Computed values

K4CaSnSe2Te2 (space group No. 6) by DFT-r2SCAN → mean first-shell distance ⟨R⟩ for the Ca site 2.708 Å